DFT results

HSE06 hybrid DFT run on Al₇ScN₈ in Cm, #8, Cd_Al, atomically ordered alloy, substitution at the 2a Wyckoff site, 4 neighbouring N atoms, average site–N distance 1.91 Å (remark: this charge state isn't settled) finished: distance from the Cd atom to its nearest neighbour, N (charge +1) = 2.14 Å, displacement of the Cd atom from the lattice site (charge +1) = 0.15 Å